crystal	space group	case	functional	result
Ti6Ge5	Ibam	-	DFT (r2SCAN)	total magnetic moment per atom 0.00 μB per atom
Cu4CsAs2	P6_3/mmc	(0001)-oriented surface, another termination	r2SCAN+rVV10	specific surface energy 0.83 J/m²